At the RPBE-D3//r2SCAN+rVV10 level, AlMe3 adsorbed on GaN(0001), with H on three in four of the top Ga atoms (coverage 0.95 per nm², intact) (remark: not checked against measurements; the slab has an unscreened polarization field; a bond of the surface opens) shows an adsorption energy with respect to half a free trimethylaluminium dimer of -0.80 eV.
According to RPBE on rescaled rev-vdW-DF2 geometries, N/Ta(110) (N areal density 1.6 nm⁻², minimum-energy site) (remark: the same calculation in rev-vdW-DF2 missed its lab check on pure metals) has an energy change on dissociating gaseous NH3 into one N adatom and 3/2 H2(g) (negative if energy is released) of -1.72 eV.
At the rev-vdW-DF2//r2SCAN+rVV10 level, the reaction GaCl(g) → GaCl* (adsorption of a growth species) on GaAs(001)-β2(2×4), clean (slab model with a 2.55 nm² lateral cell) (remark: not checked against measurements) shows an energy change on adsorption ΔE of -1.17 eV.
At the r2SCAN+rVV10 level, AlMe3 adsorbate on Si(100)-(2×1) with every dimer atom carrying one H (adsorbed without dissociation, 0.85/nm²) (remark: not checked against measurements) shows an adsorption energy with respect to half a free trimethylaluminium dimer of 0.05 eV.
According to ωB97M-V//r2SCAN+rVV10, AlMe3 adsorbed on bare α-quartz SiO2(0001), closed by siloxane bridges (adsorbed without dissociation, 0.70/nm²) (remark: not checked against measurements) has an adsorption energy with respect to half a free trimethylaluminium dimer of -0.13 eV.
At the RPBE-D3(0) on r2SCAN+rVV10 geometries level, a single Ar atom on freestanding graphene with a pore formed by removing one C₆ ring and replacing the 6 edge atoms with O (remark: r2SCAN+rVV10 missed its lab check on the few such cases measured) shows an adsorption energy E_ads in the physisorbed state (negative when bound) of -0.094 eV.
At the rev-vdW-DF2 level, C/Rh(111) (C areal density 1.8 nm⁻², minimum-energy site) (remark: this method missed its lab check on pure metals) shows an energy change for decomposition of gaseous CH4 into adsorbed C and 2 H2(g) (negative if energy is released) of 1.38 eV.
According to vdW-DF2, AlCl3/Re(0001), clean surface (adsorbed without dissociation, 0.95/nm²) (remark: the same calculation in r2SCAN+rVV10 missed its lab check) has an adsorption energy E_ads, with ½ E(Al2Cl6) as the adsorbate reference of -0.91 eV.
According to r2SCAN+rVV10, AlCl3 on F-terminated wurtzite ZnO(10-10), 11.9 F per nm² (adsorbed without dissociation, 0.75/nm²) (remark: not checked against measurements; the surface is metastable, as it has a lower form; at best metastable, as a reacted form is lower in r2SCAN+rVV10; a bond of the surface opens) has an adsorption energy E_ads, with ½ E(Al2Cl6) as the adsorbate reference of -1.68 eV.
At the rev-vdW-DF2 level, atomic Cl on the Si-terminated tetragonal WSi2(112) surface (Cl areal density 1.2 nm⁻², minimum-energy site) (remark: this method missed its lab check on pure metals) shows an adsorption energy (Cl taken from gaseous HCl minus ½ H2, negative if exothermic) of -1.58 eV.
According to rev-vdW-DF2//r2SCAN+rVV10, AlMe3 adsorbed on bare In0.5Ga0.5As(110) (coverage 0.69 per nm², intact) (remark: the same calculation in r2SCAN+rVV10 missed its lab check; the alloy is an ordered stand-in) has an adsorption energy with respect to half a free trimethylaluminium dimer of -0.53 eV.
According to r2SCAN+rVV10, AlCl3 on an unpassivated rutile TiO2(110) surface (adsorbed without dissociation, 0.87/nm²) (remark: not checked against measurements; depends on the slab's thickness) has an adsorption energy E_ads, with ½ E(Al2Cl6) as the adsorbate reference of -1.89 eV.
At the ωB97M-V//r2SCAN+rVV10 level, AlMe2Cl adsorbed on hydroxylated β-Ga2O3(010), with 5.8 terminal OH and 5.8 bridging OH per nm² (coverage 0.73 per nm², intact) (remark: not checked against measurements) shows an E_ads (vs. ½ [AlMe2Cl]2) of -1.33 eV.
According to RPBE-D3//r2SCAN+rVV10, BH3/fluorinated α-Al2O3(0001) (15.3 bridging F nm⁻²) (adsorbed without dissociation, 0.73/nm²) (remark: not checked against measurements) has an adsorption energy E_ads, with ½ E(B2H6) as the adsorbate reference of 0.87 eV.
According to RPBE-D3(0) on r2SCAN+rVV10 geometries, one CH4 molecule on free-standing monolayer h-BN with a ten-atom hole (two fused rings) whose 8 rim atoms each carry one H (the relaxed defect's two sides differ, and one is called the upper) (remark: r2SCAN+rVV10 missed its lab check on the few such cases measured) has an adsorption energy (in its physisorption well on the upper side, negative if bound) of -0.215 eV and an adsorption energy (in its physisorption well on the way out below, negative if bound) of -0.212 eV.
According to rev-vdW-DF2 on r2SCAN+rVV10 geometries, one Cl2 molecule on free-standing graphene with a six-atom hole (one ring) whose 6 rim atoms are replaced by N (remark: r2SCAN+rVV10 missed its lab check on the few such cases measured) has an adsorption energy E_ads in the physisorbed state (negative when bound) of -0.390 eV and a relative energy ΔE at the minimum within the pore (free-gas reference) of 0.297 eV.